Task: estimate the HSE result for Pt on Ga's site in zinc-blende GaAs in F-43m (charge -2, spin 1/2, about Cs symmetry, nucleus: As with 3 Ga at 2.40 to 2.43 Å and 1 Pt at 2.41 Å, 2.41 Å from the atom with the most spin, mean of 2 alike) (remark: the isotropic part lacks core polarization; in a test radical the isotropic part was over 25% off the all-electron value).
Answer: ⁷⁵As A-tensor principal value closest to zero 31.4 MHz, ⁷⁵As principal hyperfine coupling constant of intermediate magnitude 34.0 MHz and ⁷⁵As principal hyperfine coupling constant of largest magnitude 64.7 MHz